{"formula": "YCuBr4", "sg": "I41/a, tetragonal", "xc": "r2SCAN+rVV10", "density [g/cm³]": 5.06, "cohesive energy [eV/atom]": 3.88}
{"formula": "Mg2NiTaO6", "sg": "R3, rhombohedral", "xc": "r2SCAN+U", "density [g/cm³]": 6.19, "energy above competing phases [meV/atom]": 62}
{"formula": "MgPt", "sg": "P213, cubic", "xc": "DFT (PBE)", "density [g/cm³]": 11.04, "cohesive energy [eV/atom]": 4.22, "states at Fermi level [per eV per atom]": 0.42}
{"formula": "La2AsTe", "sg": "R-3m", "xc": "DFT (r2SCAN)", "density [g/cm³]": 6.24, "cohesive energy [eV/atom]": 5.15, "states at Fermi level [per eV per atom]": 0.453}